[r²SCAN+rVV10] PuI2 (P6_3mc): avg. Bader vol. (Pu) = 24.5 Å3, avg. Bader vol. (I) = 45.5 Å3
[r2SCAN] AgPd2Rh3Se8 (R3m): mean interband ε″ (800–2500 nm) = 19